First-principles data

At the r2SCAN meta-GGA level, CaLaSn [I4/mmm] shows a La quadrupolar coupling constant CQ (absolute value) of 18.7 MHz, a highest nuclear quadrupole resonance frequency of lanthanum of 4.01 MHz, a tin electric field gradient (Vzz) of -0.68 ×10²¹ V/m² and a ηQ(Sn) of 0.00.

According to r2SCAN meta-GGA, V4MnGa [P4/mmm] has a Ga quadrupolar coupling constant CQ (absolute value) of 19.4 MHz and a highest nuclear quadrupole resonance frequency of gallium of 9.72 MHz.

According to r2SCAN+rVV10, GeH2I2 [C2/m] has a H quadrupolar coupling constant CQ (absolute value) of 0.224 MHz, a highest nuclear quadrupole resonance frequency of hydrogen of 0.168 MHz, an iodine electric field gradient (Vzz) of 1.01 ×10²¹ V/m², a ηQ(I) of 0.06, an I quadrupolar coupling constant CQ (absolute value) of 16.8 MHz and a highest nuclear quadrupole resonance frequency of iodine of 5.05 MHz.

At the r2SCAN meta-GGA level, NaAsTeO5 [P-1] shows an As quadrupolar coupling constant CQ (absolute value) of 66.8 MHz, a highest nuclear quadrupole resonance frequency of arsenic of 33.7 MHz, a tellurium electric field gradient (Vzz) of -52.6 ×10²¹ V/m² and a ηQ(Te) of 0.19.

At the r2SCAN+U level, Sr2TaWO6 [Fm-3m] shows an O quadrupolar coupling constant CQ (absolute value) of 1.41 MHz and a highest nuclear quadrupole resonance frequency of oxygen of 0.422 MHz.

According to r2SCAN meta-GGA, K2Zn2TeO6 [C2/m] has a Zn quadrupolar coupling constant CQ (absolute value) of 10.9 MHz, a highest nuclear quadrupole resonance frequency of zinc of 3.19 MHz, a tellurium electric field gradient (Vzz) of 2.76 ×10²¹ V/m² and a ηQ(Te) of 0.61.

At the r2SCAN+U level, Li2NiGe3O8 [P4332] shows a Ni quadrupolar coupling constant CQ (absolute value) of 2.36 MHz, a highest nuclear quadrupole resonance frequency of nickel of 1.18 MHz, a germanium electric field gradient (Vzz) of -2.92 ×10²¹ V/m², a ηQ(Ge) of 0.87, a Ge quadrupolar coupling constant CQ (absolute value) of 13.8 MHz and a highest nuclear quadrupole resonance frequency of germanium of 2.16 MHz.

According to r2SCAN meta-GGA, ScRh3Zn2 [P-3m1] has a Zn quadrupolar coupling constant CQ (absolute value) of 1.23 MHz and a highest nuclear quadrupole resonance frequency of zinc of 0.368 MHz.

According to r2SCAN meta-GGA, YNiCuAl [R3m] has an Al quadrupolar coupling constant CQ (absolute value) of 14.0 MHz and a highest nuclear quadrupole resonance frequency of aluminum of 4.20 MHz.

According to r2SCAN meta-GGA, NiPt2B [Pnma] has a B quadrupolar coupling constant CQ (absolute value) of 0.560 MHz and a highest nuclear quadrupole resonance frequency of boron of 0.285 MHz.

At the r2SCAN+U level, Li4CrSbO6 [C2] shows a Sb quadrupolar coupling constant CQ (absolute value) of 33.1 MHz and a highest nuclear quadrupole resonance frequency of antimony of 8.93 MHz.

At the r2SCAN meta-GGA level, LiCaSb [Pnma] shows a Ca quadrupolar coupling constant CQ (absolute value) of 1.03 MHz, a highest nuclear quadrupole resonance frequency of calcium of 0.219 MHz, an antimony electric field gradient (Vzz) of 4.77 ×10²¹ V/m², a ηQ(Sb) of 0.20, a Sb quadrupolar coupling constant CQ (absolute value) of 62.6 MHz and a highest nuclear quadrupole resonance frequency of antimony of 18.6 MHz.

According to r2SCAN meta-GGA, Ti2Pd3Cu3 [R32] has a Pd quadrupolar coupling constant CQ (absolute value) of 61.8 MHz, a highest nuclear quadrupole resonance frequency of palladium of 17.0 MHz, a copper electric field gradient (Vzz) of -4.05 ×10²¹ V/m², a ηQ(Cu) of 0.24, a Cu quadrupolar coupling constant CQ (absolute value) of 21.5 MHz and a highest nuclear quadrupole resonance frequency of copper of 10.9 MHz.

According to r2SCAN meta-GGA, Lu2Ta2O7Cl2 [C2/m] has a Ta quadrupolar coupling constant CQ (absolute value) of 867 MHz, a highest nuclear quadrupole resonance frequency of tantalum of 186 MHz, a chlorine electric field gradient (Vzz) of -4.57 ×10²¹ V/m², a ηQ(Cl) of 0.66, a Cl quadrupolar coupling constant CQ (absolute value) of 9.03 MHz and a highest nuclear quadrupole resonance frequency of chlorine of 4.84 MHz.

At the r2SCAN meta-GGA level, CaIn3Ga [C2/m] shows a Ga quadrupolar coupling constant CQ (absolute value) of 8.17 MHz and a highest nuclear quadrupole resonance frequency of gallium of 4.58 MHz.

According to r2SCAN meta-GGA, ZrVGa [Pnma] has a V quadrupolar coupling constant CQ (absolute value) of 2.79 MHz, a highest nuclear quadrupole resonance frequency of vanadium of 0.594 MHz, a gallium electric field gradient (Vzz) of 4.40 ×10²¹ V/m², a ηQ(Ga) of 0.26, a Ga quadrupolar coupling constant CQ (absolute value) of 18.2 MHz and a highest nuclear quadrupole resonance frequency of gallium of 9.19 MHz.

At the r2SCAN+rVV10 level, Na2Pa2ZrSe6 [C2/m] shows a Zr quadrupolar coupling constant CQ (absolute value) of 10.0 MHz and a highest nuclear quadrupole resonance frequency of zirconium of 2.77 MHz.

At the r2SCAN+U level, BaEr2CoO5 [Immm] shows a Co quadrupolar coupling constant CQ (absolute value) of 137 MHz and a highest nuclear quadrupole resonance frequency of cobalt of 29.2 MHz.

At the r2SCAN meta-GGA level, Mg2Cu [I4/mcm] shows a Cu quadrupolar coupling constant CQ (absolute value) of 21.1 MHz and a highest nuclear quadrupole resonance frequency of copper of 10.6 MHz.

At the r2SCAN+rVV10 level, C14H11Cl2NO [Cc] shows a N quadrupolar coupling constant CQ (absolute value) of 3.46 MHz and a highest nuclear quadrupole resonance frequency of nitrogen of 2.91 MHz.

At the r2SCAN meta-GGA level, InGaWO6 [P-31c] shows a Ga quadrupolar coupling constant CQ (absolute value) of 2.90 MHz, a highest nuclear quadrupole resonance frequency of gallium of 1.45 MHz, a tungsten electric field gradient (Vzz) of 10.0 ×10²¹ V/m², a ηQ(W) of 0.00, an oxygen electric field gradient (Vzz) of -4.32 ×10²¹ V/m² and a ηQ(O) of 0.94.

According to r2SCAN meta-GGA, Ce2Tc2Ge2C [C2/m] has a Ge quadrupolar coupling constant CQ (absolute value) of 51.3 MHz, a highest nuclear quadrupole resonance frequency of germanium of 8.46 MHz, a carbon electric field gradient (Vzz) of -3.16 ×10²¹ V/m² and a ηQ(C) of 0.39.

According to r2SCAN+rVV10, RbKSiOSeS [P-1] has a S quadrupolar coupling constant CQ (absolute value) of 17.9 MHz and a highest nuclear quadrupole resonance frequency of sulfur of 9.00 MHz.

At the r2SCAN meta-GGA level, ScZn2In [Ama2] shows an In quadrupolar coupling constant CQ (absolute value) of 171 MHz and a highest nuclear quadrupole resonance frequency of indium of 26.6 MHz.